DFT results

Formula  System  Method  Remark  Passivation reaction energy E<sub>r</sub> (products minus reactants) using O<sub>2</sub> molecules as the reference, with the Fermi level halfway between the Si<sub>0.75</sub>Ge<sub>0.25</sub> band edges [eV]  Passivation reaction energy (negative if exothermic) from H2O, releasing H2 (Fermi level at mid-gap of Si0.75Ge0.25) [eV]
Si dangling bond (backed by one Ge, one O and one Si) with added O near the interface of HfO2/SiO2 on Si0.75Ge0.25(001) strained to Si  Si<sub>0.75</sub>Ge<sub>0.25</sub> side, 0.6 Å from interface 1, i.e. the upper (001) face of Si<sub>0.75</sub>Ge<sub>0.25</sub> meeting SiO<sub>2</sub>  DFT-r2SCAN  one site in one model; the site was built around H, so may be tight; a lower structure may be missing; the passivant also bonds to other atoms; not checked against measurements  -3.65  -1.17